Simulation summary

crystal & symmetry & theory & calculated VBM–CBM gap [eV] \\
\hline
monoclinic Ba$_3$Au$_2$As$_4$ & No. 12 & r2SCAN+rVV10 & 0.00 \\